Simulation summary

orthorhombic Ba2Tl2O5 in Ima2 was studied in r²SCAN, where its a-axis length equals 17.20 Å, its cell parameter along the b axis equals 6.283 Å, its c lattice constant equals 6.073 Å, its density equals 7.724 g/cm³, its average nearest-neighbour interatomic distance equals 2.269 Å and its shortest bond length from Ba to its first coordination sphere equals 2.650 Å.
Within vdW-DF3-opt1, cubic Ca3Al in Pm-3m is found to have an average volume per atom of 30.3 Å³ per atom.
Within PBEsol, hexagonal TiZrWN3 in P-6 is found to have an electrical resistivity at 300 K of 34.7 μΩ cm.
Within PBEsol, Li3TaO4 in C2/m (+1% biaxial strain in the (001) plane) is found to have a lowest optical-branch frequency at the BZ center (negative for an imaginary mode) of 89.28 cm⁻¹, an average high-frequency dielectric constant of 3.997 and a n∞ (orientational average) of 1.999.
tetragonal TaVSi2As2 in P4mm was studied in MN12-SX, where its calculated Eg equals 0.00 eV.
In experiments on TiHfO4 (Pbcn), the density is 7.21 g/cm³. Within HSE06, tetragonal TiHfO4 in I41/a is found to have a density of 7.595 g/cm³, an average nearest-neighbour interatomic distance of 1.886 Å, an a-axis length of 4.937 Å and an average distance from the Hf site to its 4 nearest neighbors of 2.134 Å.
hexagonal Hf2Ta3NbN6 in P-6m2 was studied in PBEsol+DMFT, where its calculated Eg equals 0.00 eV.
Sc2MoAlGa2 in C2/m was studied in HSE06, where its isotropic aggregate VP equals 6.241 km s⁻¹, its polycrystalline shear wave velocity equals 3.646 km s⁻¹ and its Debye temperature from elastic constants equals 462.1 K.
orthorhombic La2CdSi2 in Immm was studied in PET-OMAD-S (machine-learned potential), where its E_form equals -0.64 eV/atom.
trigonal HfTaS3Se in P3m1 was studied in r2SCAN+rVV10, where its average volume per atom equals 21.5 Å³ per atom.
monoclinic MnFe2Ni3 in P2/m was studied in PBEsol, where its average volume per atom equals 10.8 Å³ per atom.
Within r²SCAN, hexagonal Sc2GeTe in P63/mmc (uniaxially strained by +1.2% along [11-20]) is found to have an a-axis length of 4.023 Å, a c lattice constant of 13.34 Å, a density of 5.117 g/cm³, an average nearest-neighbour interatomic distance of 2.797 Å, a shortest bond length from Sc to its first coordination sphere of 2.730 Å and a maximum first-shell Sc–neighbour separation r_max of 3.010 Å.
Within PBEsol+DMFT, orthorhombic CuVO3 in Cmcm is found to have a highest long-lived on-site d-electron moment in the paramagnetic (PM) phase of 0.672 Bohr magnetons, an instantaneous d-shell moment (maximum over sites) of 1.665 Bohr magnetons and a quasiparticle mass enhancement of 1.274.
Within PBEsol, tetragonal IrCo3Al4 in P4/mmm is found to have an average volume per atom of 11.8 Å³ per atom.
orthorhombic NbCu2 in Immm was studied in PBEsol, where its lowest optical-branch frequency at the BZ center (negative for an imaginary mode) equals 126.4 cm⁻¹.
Within r2SCAN-L, Mo2WH3 in Cmcm is found to have a near-Fermi-level density of states (DOS, window half-width ≈ 0.4 eV) of 0.455 states/eV per atom and a WH–MoH mixing energy (P63/mmc endmembers as reference) of -1.244 meV atom⁻¹.